{"compound": "WNi4", "space_group": "I4/m, No. 87", "method": "OFR2", "computed band gap [eV]": 0.0}